First-principles data

Task: estimate the B3LYP result for Pb₃ZrTi₂O₉ in P4mm, No. 99 (+0.75% biaxial strain in the (001) plane).
Answer: calculated energy gap 3.40 eV